Task: estimate the LDA on r2SCAN+rVV10 geometries result for a freestanding (010)-oriented nonpolar Pbcn ZrO$_{2}$ thin film with a thickness of 4 cation layers (indices defined for lattice constants 5.0, 5.6, 5.2 Å, nothing adsorbed) (remark: not checked against measurements; the Pbcn crystal isn't quite a minimum; it may have no barrier to the lower form; only metastable).
Answer: specific surface energy (mean of both faces) 2.62 J/m^2, ΔE vs. bulk monoclinic (P21/c) 1265.2 meV per cation and magnitude of the vacuum-level step across the film 0.01 eV